First-principles data

Crystal; Case; Theory; Remark; Result
bare ruthenium (0001) substrate; "band of the symmetric Ru-O stretch of O bonded to three Ru (the lower in wavenumber of 2 such; one mode per cell) at the reacting site after the step RuO4 → RuO3* + O*, simulation cell of 1.0 nm²"; DFT (PBEsol); the product may have lower forms; mean bond length ⟨r⟩ of the stretching bonds 1.972 Å
a-InGaZnO4 (6.9 OH/nm²); "band of the bend of OH bonded to Ga and In (the highest in wavenumber of 3 such; one mode per cell) at the reacting site before the step O-H* + O-SiH2(NEt2)* → (O)2SiH2* + HNEt2 (earlier: SiH2(NEt2)2 binds at O-H and loses NEt2 as HNEt2), simulation cell of 1.2 nm²"; DFT (PBEsol); "such values missed their lab check in r2SCAN+rVV10; one small patch, and a learned potential made the glass"; wave number (harmonic) 1156 cm-1
a-GaZnO (Ga:Zn = 2:1); "O atom (bonded to 2 Ga and 1 Zn; 2.75 Å from the defect) at an O vacancy (charge 0; the missing O was bonded to 2 Ga and 1 Zn; nearest metals Ga at 1.5 Å, Ga at 1.6 Å, Zn at 1.6 Å, Zn at 3.7 Å and Ga at 3.8 Å)"; r2SCAN meta-GGA; "not checked against measurements; a learned potential made the glass; with the core hole its sign may differ"; "initial-state contribution to the O 1s binding energy shift from the average over O atoms in the defect-free film -0.16 eV; initial-state O 1s core-level binding energy shift relative to the same atom in the defect-free structure 0.15 eV"
fluorinated α-Al2O3(0001) with 10.2 F/nm²; ligand transfer F* + SiCl3(CH3) → Cl* + SiFCl2(CH3), which hands Cl to a top Al atom (originally bonded to 2 O and 2 F), cell area 1.37 nm²; r2SCAN+rVV10; the starting site has a lower form; Cl-Al distance of the newly formed bond in the product 2.06 Å
GaN(10-10) carrying 1.0 × 10¹⁴ HF cm⁻² on a termination of one NH2 per top Ga and one H per top N; cell area 0.99 nm²; r2SCAN+rVV10; -; "⟨q_Bader⟩ before modification, surface Ga sites taking up 1 added F 1.69 e; mean net atomic charge (Bader) after modification, surface Ga with 1 added F neighbours 1.78 e; avg. Ga-N back bond length, surface before modification, intact bonds, surface Ga with 1 added F 1.954 Å; final mean length of surviving Ga–N back bonds at surface Ga coordinated by 1 added F 1.924 Å"
F-modified TiN(100) (N → 3 F, 5.6 per nm²), initially bare; recoil ejection of F from the surface, T = 0 K, cell area A = 0.71 nm², E_recoil = 10.77 eV, outward and ⊥ surface, F bound to 3 substrate Ti atoms, height −2.81 Å relative to the topmost atom, single trajectory; r2SCAN molecular dynamics; -; "F kinetic energy perpendicular to the surface at 47.58 fs 2.79 eV; F kinetic energy perpendicular to the surface at 56.26 fs 2.47 eV; F kinetic energy perpendicular to the surface at 67.34 fs 2.17 eV; F kinetic energy perpendicular to the surface at 77.07 fs 1.98 eV; F kinetic energy perpendicular to the surface at 89.36 fs 1.81 eV"
fluorinated monoclinic HfO2(-111), with 18.3 F per nm²; one impact of a neutral 25 eV He atom, incident along the normal, on a line that passes 1.14 Å from F 1.0 Å above the top and 1.30 Å from Hf 0.5 Å below the top, slab at 0 K, depths below the host's highest atom, negative above it; r2SCAN molecular dynamics; "the slab is thin for this impact; one trajectory, not a mean"; projectile depth d(t = 312.8 fs) 5.45 Å
amorphous In-Ga-Zn oxide (In:Ga:Zn = 10:1:1); "In atom (neighbours O at 2.05, 2.07, 2.08 and 2.13 Å; nearest metal In at 3.19 Å; 2.28 Å from the defect) at an O vacancy (charge +2; the missing O was bonded to 4 In; nearest metals In at 2.3 Å, In at 2.5 Å, In at 2.5 Å, In at 3.1 Å and In at 3.6 Å)"; HSE06 on r2SCAN geometries; "such values missed their lab check, which had only other elements; a learned potential made the glass; the sign means little, as η is near 1"; "quadrupole coupling constant C_Q of ¹¹⁵In 316 MHz; quadrupolar asymmetry parameter ηQ 0.99"